| crystal | symmetry | method | result |
|---|---|---|---|
| Pt2AgAu | #99 | r2SCAN | unscreened plasma energy of free electrons 6.03 eV; least unscreened plasma energy over polarisations 4.55 eV; lowest plasmon 23.87 eV; plasmonic quality −ε1/ε2 at 633 nm 0.59; sunlight absorbed by an opaque piece 30 %; daylight through a 10 nm film 24 % |
| MgFeIr4Ga2 | #123 | r2SCAN | unscreened plasma energy of free electrons 4.59 eV; least unscreened plasma energy over polarisations 4.03 eV; lowest plasmon 20.14 eV; sunlight absorbed by an opaque piece 47 %; daylight through a 10 nm film 20 %; width of hyperbolic range 0.00 eV |
| ScHfAg | #12 | r2SCAN | unscreened plasma energy of free electrons 2.56 eV; least unscreened plasma energy over polarisations 2.20 eV; lowest plasmon 12.83 eV; plasmonic quality −ε1/ε2 at 633 nm 0.25; sunlight absorbed by an opaque piece 41 %; daylight through a 10 nm film 25 % |
| Mg2PdIn5 | #63 | r2SCAN | unscreened plasma energy of free electrons 5.91 eV; least unscreened plasma energy over polarisations 4.36 eV; lowest plasmon 11.50 eV; plasmonic quality −ε1/ε2 at 633 nm 1.5; sunlight absorbed by an opaque piece 17 %; daylight through a 10 nm film 15 % |
| Ce6Mg23Ge | #225 | r2SCAN | unscreened plasma energy of free electrons 2.02 eV; lowest plasmon 11.20 eV; plasmonic quality −ε1/ε2 at 633 nm 0.39; sunlight absorbed by an opaque piece 34 %; daylight through a 10 nm film 24 %; mean interband ε2 from 800 to 2500 nm 54 |
| LaPd2Sb2 | #129 | r2SCAN | unscreened plasma energy of free electrons 3.89 eV; least unscreened plasma energy over polarisations 3.20 eV; lowest plasmon 11.82 eV; sunlight absorbed by an opaque piece 45 %; daylight through a 10 nm film 28 %; width of hyperbolic range 0.00 eV |
| Pt5ZnAs | #123 | r2SCAN | unscreened plasma energy of free electrons 4.31 eV; lowest plasmon 21.39 eV; plasmonic quality −ε1/ε2 at 633 nm 0.24; sunlight absorbed by an opaque piece 35 %; daylight through a 10 nm film 13 %; width of hyperbolic range 0.00 eV |
| Ca2Pt3Ga4Si | #115 | r2SCAN | unscreened plasma energy of free electrons 5.18 eV; least unscreened plasma energy over polarisations 3.12 eV; lowest plasmon 14.16 eV; plasmonic quality −ε1/ε2 at 633 nm 0.41; sunlight absorbed by an opaque piece 34 %; daylight through a 10 nm film 28 % |
| La2Pt2Te | P4/mbm | r2SCAN+rVV10 | unscreened plasma energy of free electrons 3.14 eV; least unscreened plasma energy over polarisations 3.03 eV; lowest plasmon 13.26 eV; plasmonic quality −ε1/ε2 at 633 nm 0.01; sunlight absorbed by an opaque piece 49 %; daylight through a 10 nm film 32 % |
| Ta4W5 | #164 | r2SCAN | unscreened plasma energy of free electrons 6.84 eV; least unscreened plasma energy over polarisations 6.15 eV; plasmonic quality −ε1/ε2 at 633 nm 0.02; sunlight absorbed by an opaque piece 37 %; daylight through a 10 nm film 21 %; width of hyperbolic range 0.00 eV |
| Ta4W3 | I4/mmm | r2SCAN | unscreened plasma energy of free electrons 6.91 eV; least unscreened plasma energy over polarisations 6.03 eV; sunlight absorbed by an opaque piece 37 %; daylight through a 10 nm film 22 %; mean interband ε2 from 800 to 2500 nm 22 |
| CaZr4N5 | Immm | r2SCAN | unscreened plasma energy of free electrons 5.89 eV; least unscreened plasma energy over polarisations 4.58 eV; lowest plasmon 2.41 eV; width of clear window above plasmon 0.17 eV; plasmonic quality −ε1/ε2 at 633 nm 3.0; sunlight absorbed by an opaque piece 31 % |